First-principles data

Q: What does r2SCAN give for AlAg$_{8}$ in #139?
A: The heat of formation is -0.01 eV atom⁻¹.